First-principles data

PET-OMAD-S (machine-learned potential) predicts that NaBaAs (space group P-6m2) has a bulk modulus K of 30 GPa.
DFT (PBEsol) gives SrPd2In5 (space group Immm) a bulk modulus K of 67 GPa.
PET-MAD-S 1.6 (machine-learned potential) gives Na3LiSr2Se4 (space group Cm) a bulk modulus K of 32 GPa.
DFT (r2SCAN) predicts that NaLaHf2O6 (space group R3) has a bulk modulus K of 153 GPa.
DFT (PBEsol) predicts that Mo6RuNi (space group Pm-3) has a bulk modulus K of 280 GPa.
MACE-MPA-0 (machine-learned potential) predicts that GdScO2 (space group R-3m) has a bulk modulus K of 92 GPa.
AM05 gives BaAgSn3 (space group I4mm) a bulk modulus K of 49 GPa.
rVV10 gives WVSe2Te2 (space group P3m1) a bulk modulus K of 42 GPa.
PET-OMat-S (machine-learned potential) gives CoNi2Ag (space group R-3m) a bulk modulus K of 159 GPa.
DFT (PBEsol) gives Sc2AlN3 (space group P-3m1) a bulk modulus K of 225 GPa.
MACE-MPA-0 (machine-learned potential) predicts that Sc2ZrN3 (space group Immm) has a bulk modulus K of 216 GPa.
DFT (PBEsol) predicts that LiLuSTe (space group P3m1) has a bulk modulus K of 43 GPa.
MACE-MPA-0 (machine-learned potential) gives TiAuZn2 (space group P4/mmm) a bulk modulus K of 118 GPa.
PET-OMAD-S (machine-learned potential) predicts that YInSe2 (space group R-3m) has a bulk modulus K of 40 GPa.
DFT (PBEsol) predicts that YScSb2O8 (space group I-4m2) has a bulk modulus K of 137 GPa.
hybrid DFT (HSE06) predicts that SrIr2As2 (space group I4/mmm) has a bulk modulus K of 100 GPa.
MACE-MPA-0 (machine-learned potential) predicts that Ti3VC2N2 (space group Cmmm) has a bulk modulus K of 294 GPa.
rVV10 gives Ca3PbTe2Br4 (space group Pm) a bulk modulus K of 23 GPa.
DFT (PBEsol) predicts that NbMnFe (space group Imma) has a bulk modulus K of 269 GPa.
PET-OMAD-S (machine-learned potential) gives LiGaSnS4 (space group I-4) a bulk modulus K of 25 GPa.
rVV10 predicts that In2Sb2SeSTe4 (space group P2/m) has a bulk modulus K of 36 GPa.
MACE-MPA-0 (machine-learned potential) predicts that HfTiLi2 (space group P4mm) has a bulk modulus K of 39 GPa.
hybrid DFT (HSE06) predicts that Sc2MoAl2Ga (space group C2/m) has a bulk modulus K of 116 GPa.
hybrid DFT (HSE06) predicts that Zr3VP4 (space group P3m1) has a bulk modulus K of 152 GPa.
SevenNet-0 (machine-learned potential) predicts that TiTa5C3 (space group R3) has a bulk modulus K of 232 GPa.
DFT (PBEsol) predicts that Al2Se2Te (space group I41md) has a bulk modulus K of 24 GPa.
DFT (r2SCAN) predicts that Sr2Sn (space group Fm-3m) has a bulk modulus K of 27 GPa.
optB88-vdW predicts that ScRhIr2 (space group P4/mmm) has a bulk modulus K of 228 GPa.
DFT (PBEsol) predicts that Ni5As (space group Cmmm) has a bulk modulus K of 218 GPa.
DFT (PBEsol) predicts that Ba4N2ClI (space group R-3m) has a bulk modulus K of 43 GPa.
SevenNet-0 (machine-learned potential) predicts that V2CGe (space group R3m) has a bulk modulus K of 185 GPa. As measured, V2CGe (MAX phase, P63/mmc) has a bulk modulus of 165 GPa.
DFT (PBEsol) gives MgZn6Te7 (space group R3m) a bulk modulus K of 48 GPa.